triclinic Y2SrSi3O10 [P-1, No. 2] by r2SCAN -> lattice contribution to the thermal conductivity along a at room temperature (Boltzmann transport, r2SCAN functional) 3.47 W/(m K), b-axis lattice thermal conductivity at room temperature from the Boltzmann transport equation with r2SCAN 2.75 W/(m K), lattice contribution to the c-axis thermal conductivity at room temperature from Boltzmann transport theory at the r2SCAN level 2.91 W/(m K), r2SCAN BTE mean free path Λ_50 at 50% thermal conductivity accumulation at room temperature 19.6 nm, average lattice thermal conductivity κ_L at room temperature without isotope scattering (Boltzmann transport equation, r2SCAN) 3.05 W/(m K), four-phonon contribution to the total scattering rate of heat-carrying phonons at room temperature (BTE, r2SCAN) 9.7 %